crystal; space group; functional; result
AgBiO(AsO4); C2/c; DFT (r2SCAN); "As 4s PDOS per atom integrated over occupied states 0.5; centroid of the occupied As 4s PDOS (EF = 0) -9.47 eV; As 4p PDOS per atom integrated over occupied states 1.2; centroid of the occupied As 4p PDOS (EF = 0) -5.74 eV; O 2p PDOS per atom integrated over occupied states 5.0; centroid of the occupied O 2p PDOS (EF = 0) -3.56 eV"
NaMnInBr4; P21/m; r2SCAN+U+rVV10; "Mn 3d PDOS per atom integrated over occupied states 5.2; Mn 3d-band center vs. VBM (occupied states) -3.44 eV; In 5s PDOS per atom integrated over occupied states 2.0; In 5s-band center vs. VBM (occupied states) -2.23 eV; In 5p PDOS per atom integrated over occupied states 0.8; Br 4p PDOS per atom integrated over occupied states 5.6"
CoPO3F·3H2O; P-1; r2SCAN+U+rVV10; "O 2p PDOS per atom integrated over occupied states 5.1; O 2p-band center vs. VBM (occupied states) -4.28 eV; F 2p PDOS per atom integrated over occupied states 5.5; F 2p-band center vs. VBM (occupied states) -6.03 eV"
Sc3Zr2Bi3; P63/mcm; DFT (r2SCAN); "Bi 6p PDOS per atom integrated over occupied states 3.8; centroid of the occupied Bi 6p PDOS (EF = 0) -3.50 eV"
K5Cr2S6; Cc; r2SCAN+rVV10; "K 3p PDOS per atom integrated over occupied states 6.0; K 3p-band center vs. VBM (occupied states) -14.17 eV; Cr 3d PDOS per atom integrated over occupied states 4.8; Cr 3d-band center vs. VBM (occupied states) -2.86 eV; S 3p PDOS per atom integrated over occupied states 4.9; S 3p-band center vs. VBM (occupied states) -2.88 eV"
GaVO3; Cmcm; r2SCAN+U; "Ga 4s PDOS per atom integrated over occupied states 0.5; Ga 4s-band center vs. VBM (occupied states) -7.21 eV; Ga 4p PDOS per atom integrated over occupied states 0.7; Ga 4p-band center vs. VBM (occupied states) -5.28 eV; V 3d PDOS per atom integrated over occupied states 3.1; V 3d-band center vs. VBM (occupied states) -2.01 eV"
LaZrPd4Al2; P-6m2; DFT (r2SCAN); "Pd 4d PDOS per atom integrated over occupied states 9.3; centroid of the occupied Pd 4d PDOS (EF = 0) -3.70 eV; Al 3p PDOS per atom integrated over occupied states 2.2; centroid of the occupied Al 3p PDOS (EF = 0) -2.94 eV"
GaUCl5; C2/c; r2SCAN+U; "Cl 3p PDOS per atom integrated over occupied states 5.3; Cl 3p-band center vs. VBM (occupied states) -2.48 eV"
fergusonite terbium orthoniobate; -; DFT (r2SCAN); "Tb 5d PDOS per atom integrated over occupied states 1.1; Tb 5d-band center vs. VBM (occupied states) -2.88 eV; Nb 4d PDOS per atom integrated over occupied states 2.6; Nb 4d-band center vs. VBM (occupied states) -3.40 eV; O 2p PDOS per atom integrated over occupied states 4.8; O 2p-band center vs. VBM (occupied states) -2.10 eV"
TiFe4Pt; F-43m; DFT (r2SCAN); "Ti 3d PDOS per atom integrated over occupied states 2.9; centroid of the occupied Ti 3d PDOS (EF = 0) -1.99 eV; Fe 3d PDOS per atom integrated over occupied states 6.8; centroid of the occupied Fe 3d PDOS (EF = 0) -2.58 eV; Pt 5d PDOS per atom integrated over occupied states 9.0; centroid of the occupied Pt 5d PDOS (EF = 0) -3.72 eV"
Ba4Bi5As2; P2/m; r2SCAN+rVV10; "As 4s PDOS per atom integrated over occupied states 1.8; centroid of the occupied As 4s PDOS (EF = 0) -10.65 eV; As 4p PDOS per atom integrated over occupied states 4.0; centroid of the occupied As 4p PDOS (EF = 0) -2.83 eV"
Pd3CuAg2; Cmmm; DFT (r2SCAN); "Pd 4d PDOS per atom integrated over occupied states 9.5; centroid of the occupied Pd 4d PDOS (EF = 0) -2.15 eV; Cu 3d PDOS per atom integrated over occupied states 9.8; centroid of the occupied Cu 3d PDOS (EF = 0) -2.04 eV; Ag 4d PDOS per atom integrated over occupied states 9.8; centroid of the occupied Ag 4d PDOS (EF = 0) -4.37 eV"